Simulation summary

crystal	symmetry	method	result
YBS3	Pna21	HSEsol	ΔH_f -1.4 eV atom⁻¹
F2LiO2Os	#30	r²SCAN	highest magnetic moment on any atom 1.03 Bohr magnetons; magnetisation μ_0M 0.00 T; ferromagnetic stabilization energy relative to the lowest competing magnetic order -87 meV per magnetic atom
Ca2N2Zn	#139	r²SCAN	K_0 88 GPa
KRa2Nb3O10	Cmc21	HSE	theoretical minimum direct energy gap 4.46 eV; theoretical E_gap with SO coupling 3.77 eV; ρ_calc 6.11 g cm⁻³; energy above the convex hull of competing phases 13 meV/atom
LiPd2B2	I4/mmm	r²SCAN	ΔH_f -0.2 eV atom⁻¹
antiperovskite Ca3NSb	-	r²SCAN	r2SCAN electronic dielectric constant 8.63
layered trirutile LiMoNbO6	-	r²SCAN	ΔH_f -2.5 eV atom⁻¹
AcUC2H	#74	GGA-PBE	net magnetic moment μ 0.0 μB per atom